First-principles data

DFT-r2SCAN predicts that Ti at the Ir(111)/bcc Ta(110) coincidence interface (area per solute 0.77 nm², surface cell ratio 6:5, relative rotation 19.5°, residual Ta strain 0.8% / -1.3%) (remark: not checked against measurements; an idealized interface, with no sites tried inside the Ta; the conductor would break within itself first) has a free-surface segregation energy from a substitutional site in bulk Ir (negative if bound) (solute on the Ta fracture surface) of 3.28 eV.